Calculated properties

formula & symmetry & case & functional & remark & result \\
\hline
α-Al$_{2}$O$_{3}$ & - & complex formed by carbon incorporated on the oxygen sublattice and nitrogen incorporated on the oxygen sublattice, charge +1, spin 1, about C1 symmetry, nucleus: Al with 4 O at 1.75 to 2.18 Å, 1 N at 1.90 Å and 1 C at 2.02 Å, 2.02 Å from the atom with the most spin & DFT-HSE06 & the ground state is unsure; the sign means little, as η is near 1 & e²qQ/h of ²⁷Al -8.83 MHz; nuclear quadrupole coupling asymmetry η 0.95 \\
wurtzite AlN & - & nitrogen vacancy, charge -2, spin 1/2, about Cs symmetry, nucleus: Al with 3 N at 1.95 to 1.96 Å, 2.69 Å from the atom with the most spin, mean of 2 alike & DFT-HSE06 & the sign means little, as η is near 1 & e²qQ/h of ²⁷Al -6.40 MHz; nuclear quadrupole coupling asymmetry η 0.93 \\
beta-Si3N4 & P63/m & Al on Si's site next to interstitial O, charge 0, spin 1/2, about C1 symmetry, nucleus: Al with 4 N at 1.80 to 1.99 Å and 1 O at 1.99 Å, part of the defect, 1.99 Å from the atom with the most spin & DFT-HSE06 & - & e²qQ/h of ²⁷Al 17.7 MHz; nuclear quadrupole coupling asymmetry η 0.26; site spin magnetisation (Voronoi-cell integration) -0.004 electrons; atomic s spin population ρ$_{s}$ (PAW sphere) -0.002 electrons; N$_{p}$↑ − N$_{p}$↓ in the atom's PAW sphere -0.005 electrons \\
InGaZnO4 & P2/m & Al on Ga's site next to a vacancy of Zn, Ga and Zn ordered in rows, charge -1, spin 1/2, about C1 symmetry, nucleus: Al with 5 O at 1.81 to 1.99 Å, part of the defect, 3.98 Å from the atom with the most spin & DFT-HSE06 & this charge is never the stable one & e²qQ/h of ²⁷Al 2.08 MHz; nuclear quadrupole coupling asymmetry η 0.88; site spin magnetisation (Voronoi-cell integration) 0.000 electrons \\
B4 OZn & - & complex formed by aluminum incorporated on the zinc sublattice and the zinc vacancy, charge +1, spin 1, about Cs symmetry, nucleus: Al with 4 O at 1.73 to 1.81 Å, part of the defect, 4.8 Å from the atom with the most spin & DD-PBE0 on HSE06 geometries & - & e²qQ/h of ²⁷Al -5.70 MHz; site spin magnetisation (Voronoi-cell integration) 0.000 electrons \\
monoclinic HfO$_{2}$ & P2$_{1}$/c & complex formed by aluminum incorporated on the hafnium sublattice and fluorine in an interstitial position, charge -1, spin 1/2, about C1 symmetry, nucleus: Al with 5 O at 1.83 to 2.13 Å, part of the defect, 3.58 Å from the atom with the most spin & PBEsol on HSE06 geometries & this charge is never the stable one & e²qQ/h of ²⁷Al 6.88 MHz; site spin magnetisation (Voronoi-cell integration) 0.000 electrons \\
low quartz (O$_{2}$Si) & - & complex formed by aluminum incorporated on the silicon sublattice and boron incorporated on the silicon sublattice, charge -1, spin 1/2, about C1 symmetry, nucleus: Al with 4 O at 1.70 to 1.84 Å, part of the defect, 1.84 Å from the atom with the most spin & DFT-HSE06 & HSE06, which gave the structure, may spread the hole too far & e²qQ/h of ²⁷Al 9.24 MHz; nuclear quadrupole coupling asymmetry η 0.32; site spin magnetisation (Voronoi-cell integration) -0.003 electrons; atomic s spin population ρ$_{s}$ (PAW sphere) -0.003 electrons; N$_{p}$↑ − N$_{p}$↓ in the atom's PAW sphere -0.005 electrons; atomic d spin population ρ$_{d}$ (PAW sphere) 0.001 electrons \\